First-principles data

Crystal, Space group, Method, Lowest Γ-point phonon frequency excluding acoustic modes (imaginary reported as negative) [cm⁻¹]
ordered Mg₀.₅Zn₀.₅Sc, Fm-3m, HSE03, 132.0
Li₂CsCl₃, Immm, PET-MAD-S 1.6 (machine-learned potential), 64.93